compound & symmetry & case & method & work function [eV] & experimental value \\
\hline
Y2Mg17 (01-12) & R-3m, #166 & 3 Mg termination above 3 Mg and Y & r2SCAN & 3.67 & - \\
CdSnGeAsP (0 0 1) & P1, #1 & a half layer of Cd termination above GeP & r2SCAN & 3.92 & - \\
Ni3Sn (0 0 1) & Pmmn, #59 & Sn termination above Ni & r2SCAN & 4.70 & - \\
NiTa3S6 (10-10) & P6_322, #182 & a half layer of Ta2S4 termination above NiTa2S4 & r2SCAN & 4.53 & - \\
beryllium diphosphide (1 0 1) & P4_12_12, #92 & BeP termination above P & r2SCAN & 5.41 & - \\
La4SnBi2 (0 0 1) & I-42d, #122 & 2 La termination above Sn & r²SCAN+rVV10 & 2.94 & - \\
TaRu3 & Pm-3m & (100) surface, ending in TaRu over 2 Ru & r2SCAN & 4.87 & - \\
NpBe13 (1 0 0) & Fm-3c, #226 & a half layer of Np termination above 2 Be & r2SCAN & 3.29 & - \\
Ga4Al5 (1 0 0) & Cmmm, #65 & Ga2Al termination above 3 Al & r2SCAN & 4.25 & - \\
La2NiGa12 & P4/nbm & (100) surface, ending in 2 Ga over 4 Ga & r2SCAN & 4.39 & - \\
YCr2Al20 (1 1 0) & Fd-3m, #227 & CrAl termination above 2 Al & r2SCAN & 4.19 & - \\
TaSe & R-3m & (0001) surface, ending in Se over Ta & r²SCAN+rVV10 & 4.96 & - \\
ScPd2Zn3 & P6/mmm & (10-10) surface, ending in Pd over 2 Zn & r2SCAN & 4.38 & - \\
Y10Ga3Sb3 (10-11) & P-62m, #189 & YSb termination above Y & r2SCAN & 3.08 & - \\
FGT (0001) & P6_3/mmc, #194 & Te termination above Fe & r²SCAN+rVV10 & 4.63 & - \\
delta-tungsten carbide (0001) & - & a half layer of C termination above W & r2SCAN & 5.97 & WC (P-6m2): work function 4.3 eV \\